Simulation summary

Within PBEsol, a neutral Rh monovacancy (site 1 of 5) in tetragonal Rh$_{14}$FeMo (space group P4/mmm) (32-atom supercell) is found to have a density of states within about 0.4 eV of the Fermi level of 1.212 states/eV per atom, a spin polarisation near the Fermi level of 5.51 %, a net spin moment of the cell of 6.804 μB and a largest spin moment on one atom of 2.953 μB.
Ni3In (space group Pm-3m) was studied in BEEF-vdW, where its density of states within about 0.4 eV of the Fermi level equals 1.078 states/eV per atom, its spin polarisation near the Fermi level equals -30.27 % and its largest spin moment on one atom equals 0.246 μB.